DFT results

crystal; space group; theory; result; observed
parkerite-type Rh3Bi2Se2; -; r2SCAN; "occupation n_4d per Rh atom 8.3; rhodium 4d band centre (filled states only, Fermi level at zero) -2.65 eV; occupation n_6s per Bi atom 1.9; bismuth 6s band centre (filled states only, Fermi level at zero) -11.13 eV; occupation n_6p per Bi atom 2.8; bismuth 6p band centre (filled states only, Fermi level at zero) -3.56 eV"; -
SrHfAs2 (strontium hafnium arsenide); R-3m, No. 166; r2SCAN; "Vzz at the Sr nucleus -1.63 ×10²¹ V/m²; asymmetry parameter of the electric field gradient at Sr 0.00; absolute value of eQV_zz/h at the strontium nucleus 12.0 MHz; highest NQR transition frequency for Sr 2.00 MHz; Vzz at the Hf nucleus -3.86 ×10²¹ V/m²; asymmetry parameter of the electric field gradient at Hf 0.00"; -
Cd2PaVO6; R3; r2SCAN; mean atomic volume 13.0 A^3/atom; -
ErHg3 intermetallic; P63/mmc, No. 194; r2SCAN; "rigidity modulus 17.7 GPa; E 49.1 GPa; Poisson's ratio ν 0.39; ρ_calc 14 g cm⁻³; bulk modulus of elasticity 72.1 GPa; universal anisotropy 0.73"; -
K2Na2Sb2F10·3H2O; Cmcm, No. 63; HSE06; calculated band gap 6.06 eV; -
Cs2AgF4; Cmce; r2SCAN; "elastic stiffness constant C44 19.7 GPa; elastic stiffness constant C55 7.4 GPa; elastic stiffness constant C66 7.4 GPa"; -
B3 beryllium selenide; -; GW (G0W0@r²SCAN); calculated band gap 4.28 eV; band gap 4.0 eV
Y4Ru3Pd intermetallic; P4/mmm, No. 123; r2SCAN; "volume-specific absorption cross-section σ_abs/V of a small sphere in H₂O (400–700 nm) 20 μm²/μm³; volume-specific absorption cross-section σ_abs/V of a small sphere in H₂O (700–1350 nm) 6.6 μm²/μm³"; -
CaMg11Rh intermetallic; C2/m, No. 12; r2SCAN; density of states at the Fermi energy 0.49 per eV per atom; -
C12H21NO; P21, No. 4; r²SCAN + spin-orbit coupling; "hole-band spin splitting 0.00 meV; conduction-band spin splitting 0.00 meV"; -
BaZrAs2 (barium zirconium arsenide); R3m, No. 160; r²SCAN+rVV10; arsenic 4p band centre (filled states only, Fermi level at zero) -2.22 eV; -
Pt3Al; I4/mcm; r2SCAN; "ħω_p (intraband, unscreened) 4.39 eV; smallest principal Drude plasma energy ħω_p 3.97 eV; lowest plasmon energy 17.85 eV; αs (opaque sample) 40 %; luminous transmittance of a 10 nm thick film 13 %; width of the hyperbolic frequency range 0.00 eV"; -